Simulation summary

α-cristobalite SiO2(101) surface with 4.9 single silanol groups per nm², band of the symmetric Ru-C stretch of CH bonded to two C and Ru (one mode per cell) at the reacting site before the step O-Ru(C5H5)* + H2O + H2O → O-Ru(OH)* + CpH + H2O (earlier: RuCp2 binds at O-H and loses Cp as CpH), supercell cross-section 1.6 nm² by PBEsol (remark: such values missed their lab check in r2SCAN+rVV10; less sure, as it couples to atoms that were held) => harmonic frequency ω 439 cm-1
adsorbate-free Si(001)-(2x1), band of the As-H stretch of AsH2 bonded to Si (the lower in wavenumber of 2 such; one mode per cell) at the reacting site after the step AsH3(g) → AsH2* + H* (at the two atoms of one dimer (bare Si and bare Sn)), supercell cross-section 2.4 nm² by rev-vdW-DF2 (remark: the product may have lower forms) => harmonic frequency ω 1973 cm-1